formula & case & functional & remark & result \\
\hline
Si–N bond cleavage by F⁻ in the silicon nitride cluster model Si(NH$_2$)$_3$-NHSiH$_3$ in aqueous solution & microsolvated by 3 extra waters, 1 mol/L etchant, associative route & ωB97M-V/SMD//B3LYP-D4 & this method missed its lab check & E$_{el}$(reactant complex) − E$_{el}$(separated reactants) -41.7 kJ mol⁻¹; electronic energy of TS1 (Si–F bond formation) relative to the isolated reactants -5.0 kJ mol⁻¹; electronic energy of the first intermediate (adduct) relative to the separated reactants -36.4 kJ mol⁻¹; E$_{el}$(TS2, H transfer) − E$_{el}$(separated reactants) 6.9 kJ mol⁻¹; electronic energy of the second reaction intermediate (adduct) measured from the reactants at infinite separation -2.4 kJ mol⁻¹; electronic energy of TS3 (Si-N bond cleavage) relative to the separated reactants 12.7 kJ mol⁻¹ \\
the aqueous oxidation of the In-P bond of In(OH)2(H2O)-PH2 (a cluster model of InP) by HO2⁻ & 3 further explicit waters, etchant at 1 mol/L, multistep oxidation & ωB97M-V/SMD//B3LYP-D4 & this method missed its lab check; includes the metal's uptake of water; the metal may hold too few waters & E$_{el}$(reactant complex) − E$_{el}$(separated reactants) -113.5 kJ mol⁻¹; electronic energy of the first intermediate relative to the separated reactants (with the bond whole and no new group other than water on the metal after the oxidant has split) -430.6 kJ/mol; TS2 electronic energy referenced to the free reactants (In-O bond-forming step) -418.9 kJ mol⁻¹; electronic energy of the second intermediate relative to the separated reactants (with the bond whole and a new group other than water on the metal after the oxidant has split) -421.2 kJ/mol; ΔE‡ of TS3 for 2 H transfers, measured from the separated reactants -377.0 kJ mol⁻¹; electronic energy of the third intermediate relative to the separated reactants (with the bond whole and a new group other than water on the metal after the oxidant has split) -394.5 kJ/mol \\
H$_3$PO$_4$ attack with Si–N bond breaking at the Si(OH)$_2$-NH site of a Si(OH)$_2$NH(SiH$_2$NH)$_3$ ring cluster representing silicon nitride in aqueous medium & microsolvated by 3 extra waters, 1 mol/L etchant, associative route & ωB97M-V/SMD//B3LYP-D4 & this method missed its lab check & E$_{el}$(reactant complex) − E$_{el}$(separated reactants) -56.9 kJ mol⁻¹; electronic energy of TS1 (Si–O bond formation) relative to the isolated reactants -36.8 kJ mol⁻¹; E$_{elec}$ rel. to isolated reactants (INT, adduct) -81.3 kJ mol⁻¹; electronic energy of the second transition state (Si–N bond breaking) with respect to the isolated reactants -56.4 kJ mol⁻¹; electronic energy change from the isolated reactants to the product complex -120.8 kJ mol⁻¹ \\
reaction in which HO$_2$⁻ in water oxidizes the silicon–silicon bond of the Si model cluster Si(SiH$_3$)$_2$(OH)-SiH$_3$ & additional explicit waters: none, etchant: 1 mol/L, oxidation mechanism: stepwise & ωB97M-V/SMD//B3LYP-D4 & this method missed its lab check; with so few waters the separated reactants lie too high, so the etchant seems too reactive & E$_{el}$(reactant complex) − E$_{el}$(separated reactants) -69.7 kJ mol⁻¹; electronic energy of the first transition state (Si–O bond formation with hydrogen transfer) with respect to the isolated reactants -37.5 kJ mol⁻¹; E$_{elec}$ rel. to isolated reactants (INT, adduct) -77.6 kJ mol⁻¹; electronic energy of the second transition state relative to the separated reactants (Si-O forms, Si-Si breaks, O-O breaks and H transfer) -68.0 kJ/mol; electronic energy change from the isolated reactants to the product complex -594.9 kJ mol⁻¹ \\